triclinic Zr3TiS8 in P1
functional: DFT (r2SCAN)
mean distance from Zr to its 7 nearest neighbours: 2.615 Å

ZrS2 in P21/c
functional: DFT (r2SCAN)
mean distance from Zr to its 7 nearest neighbours: 2.624 Å